PET-OMat-S (machine-learned potential) run on ordered LiAl0.5Ga0.5Te2 in Pc finished: energy of formation = -0.68 eV per atom